With r2SCAN+rVV10, we obtain for trigonal Si3N4(10-10) with a TiSi2(111) [Fddd] overlayer a shortest distance across the interface of 1.74 Å and an interfacial dipole of 0.47 eV.

Calculations on amorphous SiO2/largely crystalline HfO2 with an oxide layer of Te with DFT (r2SCAN) (remark: a learned potential made the glass) yield a ΔVt of -0.907 V, an increase in total thickness (Δd) of 3.676 Å and a formation energy per cation from the crystalline oxide of -0.143 eV.

With r2SCAN+rVV10, we obtain for fluorite ThO2(111) with an orthorhombic NiGe(101) overlayer (remark: this method failed a lab check: work of separation) a work of separation (WoS) of 0.99 J m⁻².

Calculations on the amorphous ZrO2–largely disordered Tl interface, with 4.5 O/nm² at the interface with r2SCAN with HSE06 band edges (remark: a learned potential made the glass; doubtful) yield a φ_Bp of 2.88 eV.